Computed values

Formula; Symmetry; Case; Functional; Remark; μ_Nb in the PAW sphere at defect charge state q = 0 [Bohr magnetons]; μ_Nb in the PAW sphere at defect charge state q = -1 [Bohr magnetons]; μ_Nb in the PAW sphere at defect charge state q = -2 [Bohr magnetons]
cubic Sc2O3; Ia-3; Nb on Sc's site, on the 8a site with 6 O neighbours at a mean 2.12 Å; r²SCAN; the spin is unsure; 1.37; 1.89; 1.46